Computed values

bare, unpassivated NiSi(010) (space group No. 62, Pnma setting, b shortest), surface Ni atom (bonded to 4 Si, and to 2 Si of the adsorbate; 0.2 Å above the adsorbate-free surface's top heavy atom) beside reacted Si2H6 (split into H4Si2 (on Ni) and 2 × H (on Si)), adsorbed at an areal density of 0.89/nm²
functional: r²SCAN+rVV10
remark: the thin slab distorts; the surface is metastable, as it has a lower form; other products may be lower
shortest bond length Ni-Si: 2.26 Å
longest bond length Ni-Si: 2.43 Å
shortest bond length Ni-Si (to the adsorbate): 2.26 Å
longest bond length Ni-Si (to the adsorbate): 2.27 Å